Calculated properties

We ran DFT-r2SCAN on orthorhombic Ni₄Mg₂As₃P (Amm2) and found that its volume is 14.8 Å³/atom. When rhombohedral Sc₂GeTe₄ (R-3m) is calculated with rVV10, the volume is 31.5 Å³/atom. When cubic CdPtV₆ (Pm-3) is calculated with MACE-MPA-0 (machine-learned potential), the lowest q = 0 optical phonon frequency ν_opt (minus sign if imaginary) is 66.43 cm⁻¹. When monoclinic Ag₂Ni₃Co (P2/m) (on the lattice of CoNi3Cu2) is calculated with PBEsol+SOC, the electronic density of states near the Fermi level (within about 0.2 eV) is 1.024 states/eV per atom, the maximum site-projected spin moment is 1.542 μ_B and the maximum magnitude of the site-projected orbital moment is 0.072 μ_B. When palmierite-type V₂Sr₃O₈ (-1.5% biaxial strain in the (10-10) plane) is calculated with DFT-PBEsol, the lowest q = 0 optical phonon frequency ν_opt (minus sign if imaginary) is -78.56 cm⁻¹, the average electronic part of the relative permittivity is 3.941 and the direction-averaged n(0) is 1.985. When NbAuAl (P-6m2) is calculated with WC, the volume is 16.6 Å³/atom. When tetragonal Ru₂VSi (P4/mmm) is calculated with PET-MAD-S 1.6 (machine-learned potential), the lowest q = 0 optical phonon frequency ν_opt (minus sign if imaginary) is 125.2 cm⁻¹. We ran DFT-PBEsol on cubic InScLuMg (F-43m) (remark: without LO-TO splitting) and found that its ω_max(Γ) is 241 cm⁻¹. When AlBAs2 (P-4m2) (-0.75% biaxial strain in the (001) plane) is calculated with DFT-PBEsol, the lowest q = 0 optical phonon frequency ν_opt (minus sign if imaginary) is 68.84 cm⁻¹. We ran DFT-PBEsol on LaAlH6 (Fm-3m) (remark: without LO-TO splitting) and found that its ω_max(Γ) is 1865 cm⁻¹. We ran r²SCAN+rVV10 on SrZnW2O8 (I-4) and found that its formation energy from the elements is -2.42 eV atom⁻¹. When HfZr2S2Se4 (P3m1) is calculated with rVV10, the bulk modulus is 37 GPa.